DFT results

amorphous InGaZnO4 quenched at 270 K/ps, In atom (with a share of the trapped electrons; neighbours O at 2.10, 2.20, 2.36 and 2.37 Å; nearest metal Ga at 2.64 Å; 2.53 Å from the defect) at interstitial H (charge -1; as a hydroxyl; nearest metals Zn at 2.4 Å, Zn at 2.4 Å, In at 2.5 Å, Ga at 2.6 Å and In at 2.6 Å)
functional: DFT-r2SCAN
remark: not checked against measurements; a learned potential made the glass; metals trap two of the electrons, and in HSE06 such forms are almost never as stable as charge +1; without the cell's charged background, about 0.2 eV higher per unit of positive charge; with the core hole its sign may differ
In 1s BE shift (initial state only) vs. mean In BE of the defect-free film: 0.28 eV
ΔEB(In 1s, initial state) with respect to the same site in the defect-free cell: 0.10 eV